At the DFT-PBEsol level, trigonal In2B4As3Sb3 (space group P3m1) shows an incompressibility of 81 GPa.